We ran vdW-DF-C09 on a sheet of Mg2MnCl6 (space group C2/m) (2 layers) and found that its ionization potential is 6.3 eV. We ran SG4 on a (010)-oriented orthorhombic ordered Sn0.5Ge0.25Si0.25 surface (space group Ama2) (hydrogen-terminated film, 12.1 Å thick) and found that its ionization potential is 4.2 eV. We ran r2SCAN+D4 on the (100) surface of AgInS2 (space group Pmn21) (4.1 Å film) and found that its ionization potential is 5.7 eV. We ran rSCAN on a (010)-oriented monoclinic GaAl2AsSb2 surface (space group Cm) (film 6.4 angstroms in thickness) and found that its ionization potential is 5.2 eV. We ran r²SCAN on a (010)-oriented monoclinic SnSe3 surface (space group P21/m) (film 8.2 angstroms in thickness) and found that its ionization potential is 5.3 eV. We ran SCAN+rVV10 on a (110)-oriented cubic TiRhAs surface (space group F-43m) (film 10.3 angstroms in thickness) and found that its ionization potential is 4.2 eV. When a nanosheet of ZrSnSe4 is calculated with TM (remark: doubtful), the ionization potential is 5.5 eV. When the (010) surface of ScAuSnS2Se (space group Cmcm) (14.0 Å film) is calculated with r²SCAN, the ionization potential is 5.1 eV. When a (110)-oriented tetragonal Sr4PbS5 surface (space group I4/m) (film 6.7 angstroms in thickness) is calculated with r²SCAN, the ionization potential is 4.2 eV. We ran GGA-PBEsol on a (001)-oriented monoclinic MgFeF4 surface (space group C2/c) (film 5.3 angstroms in thickness) and found that its ionization potential is 4.2 eV. When a (100)-oriented orthorhombic In4GaP4Sb surface (space group Imm2) (film 4.2 angstroms in thickness) is calculated with HSE, the ionization potential is 4.9 eV. We ran LDA on a (100)-oriented tetragonal K3InBr4 surface (space group I4/mmm) (film 9.8 angstroms in thickness) and found that its ionization potential is 5.1 eV. We ran vdW-DF3-opt2 on a (010)-oriented orthorhombic InBiTe surface (space group Pnma) (film 8.9 angstroms in thickness) and found that its ionization potential is 4.8 eV. When a thin (001)-oriented layer of iron(II) fluoride (FeF2) (thickness ~10 Å, Cl replacing the outermost F atoms) is calculated with HSE (remark: doubtful: the result may owe much to the strain of another method's geometry), the ionization potential is 6.9 eV. When the (110) surface of BeGeAs2 (space group I-42d) (11.4 Å film) is calculated with MS2, the ionization potential is 5.3 eV. When a (010)-oriented monoclinic CaP4 surface (space group P21/c) (film 5.2 angstroms in thickness) is calculated with vdW-DF3-opt2, the ionization potential is 5.3 eV.